DFT-PBE gives Ta3TiC4 (tantalum titanium carbide) (#65) a formation energy of -0.7 eV/atom.